Calculated properties

## atomic F adsorbed on Al/Cu-terminated θ-CuAl2(101)
optB88-vdW//rev-vdW-DF2 results
remark: the same calculation in rev-vdW-DF2 missed its lab check on binding energies
Gibbs free energy change on adsorption (harmonic) at 200 °C and 10 Pa: -4.48 eV
Gibbs free energy change on adsorption (harmonic) at 300 °C and 10 Pa: -4.28 eV
Gibbs free energy change on adsorption (harmonic) at 400 °C and 10 Pa: -4.08 eV

## amorphous In-Ga-Zn oxide (In:Ga:Zn = 4:1:1), O atom (bonded to 3 In and 2 Zn; 2.73 Å from the defect) at interstitial H (charge -1; as H on metal; nearest metals Ga at 1.6 Å, In at 2.0 Å, In at 3.1 Å, In at 3.3 Å and In at 3.4 Å)
HSE06 on r2SCAN geometries results
remark: such values missed their lab check; a learned potential made the glass; usually not the lowest form at this charge; includes a lasting rearrangement of the glass
C_Q (e²qQ/h) of ¹⁷O: -2.64 MHz

## interstitial hydrogen near the Al2O3/Si(001) heterointerface, 0.8 Å into the Si from interface 1, the upper (001) face of Si against Al2O3, bonded to 1 O at charge +1, bonded to 1 Si at charge -1
HSE06 results
remark: one site in one model; one charge is only metastable; its rebonding leaves an atom further out short of a bond; its depth differs with its charge; this method missed its lab check
E(+1/-1) − E_V, with E_V of Si: 1.30 eV
trap level depth E_c − E_t for the +1/-1 transition, relative to E_c of silicon: -0.17 eV
thermodynamic transition level ε(+1/-1) relative to the valence band maximum of amorphous Al2O3: 3.48 eV
(+1/-1) charge transition level below the CBM of amorphous Al2O3: 1.95 eV

## Cl(ads) on tetragonal WSi2(112) with Si termination and 18.5 W(ads) per nm² already present, cell cross-section 1.24 nm^2
optB88-vdW//rev-vdW-DF2 results
remark: the same calculation in rev-vdW-DF2 missed its lab check on clean surfaces; the layer is metastable
surface binding energy of the adsorbate, E_b (negative if bound): -5.06 eV
adsorption energy relative to that on the clean surface (positive = destabilized): -1.26 eV

## (110) surface of CuCl, reaction CuBr* → Cu vacancy + CuBr(g) at a top Cu atom (originally bonded to 3 Cl), 1.60 nm^2 surface supercell
RPBE//r2SCAN+rVV10 results
remark: not checked against measurements; the whole slab distorted, so it may not be the real surface
energy change on desorption of the etch product: 1.59 eV

## initially bare (110)-oriented rutile GeO2 after a surface uptake of 5.6 × 10¹⁴ HCl/cm², 1.07 nm^2 surface supercell
r2SCAN+rVV10 results
remark: sensitive to the slab's thickness
ΔV_vac relative to the unmodified surface, referenced to the bulk-like potential in the slab interior: 0.05 eV

## conversion of HOCl and SiH(SiH3)2(OSiH3) to HCl and Si(OH)(SiH3)2(OSiH3) in an aqueous medium, 1 mol dm⁻³ in pure water, undissociated forms, no explicit solvent
PBE0-D3(BJ)/SMD//B3LYP-D4 results
remark: checked against only a few measurements
reaction Gibbs energy Δ_rG at 25 °C: -339.9 kJ mol⁻¹

## 4H-SiC (P63mc), vanadium (V, which isn't a vacancy) on Si's site next to interstitial F, 4H polytype, charge 0, on the Si site with 4 C at 1.89 to 1.90 Å
r²SCAN results
remark: such values missed their lab check
C 1s binding energy shift from the defect-free crystal in the initial-state approximation, for one atom 2.9 Å from the defect centre (highest value of 3 site types at this distance): 0.06 eV
Si 2p E_B(defective) − E_B(pristine) in the initial-state picture for an atom 3.5 Å from the defect centre: 0.00 eV
initial-state Si 2p core-level binding-energy shift relative to the perfect crystal, averaged over 2 atoms 3.9 Å from the defect center: 0.15 eV
Si 2p E_B(defective) − E_B(pristine) in the initial-state picture for an atom 4.5 Å from the defect centre: -0.19 eV
initial-state Si 2p core-level binding-energy shift relative to the perfect crystal, averaged over 2 atoms 4.7 Å from the defect center: -0.24 eV